DFT results

Na3PaI2Cl6 in C2/m | r2SCAN+rVV10 | electron effective mass mn* (density of states) 25 mₑ | NC (300 K) 3.2e+21 cm⁻³ | energy separation to the next conduction band 0.25 eV | hole eff. mass 15 mₑ | effective hole mass for density of states calculations 10 mₑ | NV (300 K) 8.2e+20 cm⁻³
Na2CeCl5 in Cmcm | r2SCAN+U | electron effective mass mn* (density of states) 19 mₑ | NC (300 K) 2e+21 cm⁻³ | energy distance to the next-lowest conduction band with the same spin orientation 0.00 eV | opposite-spin CB edge relative to the overall CB minimum 0.84 eV | effective hole mass for density of states calculations 27 mₑ | NV (300 K) 3.5e+21 cm⁻³
Ba4PoSe3 in Pmmm | r2SCAN+rVV10 | electron effective mass mn* (density of states) 0.77 mₑ | NC (300 K) 1.7e+19 cm⁻³ | energy separation to the next conduction band 0.01 eV | hole eff. mass 0.62 mₑ | effective hole mass for density of states calculations 0.76 mₑ | NV (300 K) 1.7e+19 cm⁻³
C6H12Cl2MnN4O2 in P21/c | r2SCAN+rVV10 | electron effective mass mn* (density of states) 8.7 mₑ | NC (300 K) 6.5e+20 cm⁻³ | energy distance to the next-lowest conduction band with the same spin orientation 0.30 eV | effective hole mass for density of states calculations 16 mₑ | NV (300 K) 1.6e+21 cm⁻³ | VB1–VB2 splitting in the spin channel of the VBM 0.58 eV
cadmium selenide (CdSe) in P42/mnm | r2SCAN+rVV10 | electron effective mass mn* (density of states) 0.11 mₑ | NC (300 K) 9.5e+17 cm⁻³ | energy separation to the next conduction band 1.74 eV | hole eff. mass 1.3 mₑ | effective hole mass for density of states calculations 2.1 mₑ | NV (300 K) 7.5e+19 cm⁻³; vs measured: CdSe (P63mc): hole mass = 0.6 m_e (density-of-states)
C2H12F6N6Zr in P-1 | r2SCAN+rVV10 | electron effective mass mn* (density of states) 26 mₑ | NC (300 K) 3.3e+21 cm⁻³ | energy separation to the next conduction band 0.00 eV | hole eff. mass 9.7 mₑ | effective hole mass for density of states calculations 11 mₑ | NV (300 K) 9e+20 cm⁻³
C2H7N7O3 in Fdd2 | r2SCAN+rVV10 | electron effective mass mn* (density of states) 5.3 mₑ | NC (300 K) 3e+20 cm⁻³ | energy separation to the next conduction band 0.00 eV | hole eff. mass 19 mₑ | effective hole mass for density of states calculations 11 mₑ | NV (300 K) 9.1e+20 cm⁻³
Rb3OI in P63/mmc | r2SCAN+rVV10 | electron effective mass mn* (density of states) 0.34 mₑ | NC (300 K) 5e+18 cm⁻³ | energy separation to the next conduction band 0.43 eV | hole eff. mass 6.2 mₑ | effective hole mass for density of states calculations 4.6 mₑ | NV (300 K) 2.5e+20 cm⁻³
arsenopyrite-type RhP2 in P21/c | r2SCAN | electron effective mass mn* (density of states) 2.0 mₑ | NC (300 K) 6.9e+19 cm⁻³ | energy separation to the next conduction band 0.71 eV | hole eff. mass 0.37 mₑ | effective hole mass for density of states calculations 1.3 mₑ | NV (300 K) 3.9e+19 cm⁻³
Cs4SrNp3O12 in Im-3m | r2SCAN | electron effective mass mn* (density of states) 6.7 mₑ | NC (300 K) 4.4e+20 cm⁻³ | energy distance to the next-lowest conduction band with the same spin orientation 0.00 eV | effective hole mass for density of states calculations 44 mₑ | NV (300 K) 7.2e+21 cm⁻³ | VB1–VB2 splitting in the spin channel of the VBM 0.00 eV
Sr2PuO5 in C2/c | r2SCAN | electron effective mass mn* (density of states) 11 mₑ | NC (300 K) 9.2e+20 cm⁻³ | energy distance to the next-lowest conduction band with the same spin orientation 0.11 eV | hole eff. mass 9.5 mₑ | effective hole mass for density of states calculations 8.5 mₑ | NV (300 K) 6.2e+20 cm⁻³
EuCl3·6H2O in P2/c | r2SCAN+rVV10 | electron effective mass mn* (density of states) 18 mₑ | NC (300 K) 1.9e+21 cm⁻³ | energy distance to the next-lowest conduction band with the same spin orientation 0.00 eV | opposite-spin CB edge relative to the overall CB minimum 3.85 eV | hole eff. mass 9.6 mₑ | effective hole mass for density of states calculations 9.9 mₑ
C8H8Br2F2 in P21/c | r2SCAN+rVV10 | electron effective mass mn* (density of states) 3.6 mₑ | NC (300 K) 1.7e+20 cm⁻³ | energy separation to the next conduction band 0.00 eV | hole eff. mass 7.4 mₑ | effective hole mass for density of states calculations 9.9 mₑ | NV (300 K) 7.8e+20 cm⁻³
BaPb3Te4 in Cmmm | r2SCAN+rVV10 | electron effective mass mn* (density of states) 0.31 mₑ | NC (300 K) 4.3e+18 cm⁻³ | energy separation to the next conduction band 0.06 eV | hole eff. mass 0.53 mₑ | effective hole mass for density of states calculations 1.3 mₑ | NV (300 K) 3.8e+19 cm⁻³
Rb2ReI2Br4 in I4/m | r2SCAN+rVV10 | electron effective mass mn* (density of states) 5.8 mₑ | NC (300 K) 3.5e+20 cm⁻³ | energy distance to the next-lowest conduction band with the same spin orientation 0.00 eV | hole eff. mass 2.2 mₑ | effective hole mass for density of states calculations 2.8 mₑ | NV (300 K) 1.2e+20 cm⁻³
RbPN2 in C2/c | r2SCAN | electron effective mass mn* (density of states) 0.45 mₑ | NC (300 K) 7.6e+18 cm⁻³ | energy separation to the next conduction band 1.88 eV | hole eff. mass 2.1 mₑ | effective hole mass for density of states calculations 6.1 mₑ | NV (300 K) 3.8e+20 cm⁻³